Simulation summary

Within r2SCAN meta-GGA, PdPtRuTa (Pmmm) is found to have a unscreened plasma energy of free electrons of 4.53 eV, a least unscreened plasma energy over polarisations of 3.89 eV, a sunlight absorbed by an opaque piece of 39 %, a daylight through a 10 nm film of 10 %, a width of hyperbolic range of 0.00 eV and a mean interband ε2 from 800 to 2500 nm of 33.

GaGeIr₄Zn₂ (P4/mmm) was studied in r2SCAN meta-GGA, where its unscreened plasma energy of free electrons equals 5.66 eV, its least unscreened plasma energy over polarisations equals 5.61 eV, its lowest plasmon equals 19.91 eV, its sunlight absorbed by an opaque piece equals 46 %, its daylight through a 10 nm film equals 27 % and its width of hyperbolic range equals 0.00 eV.

Within r2SCAN meta-GGA, Ti3Mn2Cu (P4/mmm) is found to have a unscreened plasma energy of free electrons of 4.66 eV, a least unscreened plasma energy over polarisations of 3.77 eV, a lowest plasmon of 15.79 eV, a plasmonic quality −ε1/ε2 at 633 nm of 0.05, a sunlight absorbed by an opaque piece of 44 % and a daylight through a 10 nm film of 33 %.

Zr2CuSb (P21/m) was studied in r2SCAN meta-GGA, where its unscreened plasma energy of free electrons equals 3.40 eV, its least unscreened plasma energy over polarisations equals 2.44 eV, its lowest plasmon equals 16.07 eV, its sunlight absorbed by an opaque piece equals 52 %, its daylight through a 10 nm film equals 29 % and its width of hyperbolic range equals 0.00 eV.